Crystal, Case, Method, Theoretical band gap [eV], lab value
t-ZrO2, pressure: 5 GPa, HSE06 hybrid DFT, 5.7, "ZrO2 (tetragonal, P42/nmc) at ambient pressure: band gap 5.8 eV"
CuAu-ordered CuAlSe2, -, OFR2, 1.2, "CuAlSe2 (chalcopyrite, I-42d): band gap 2.7 eV (298 K)"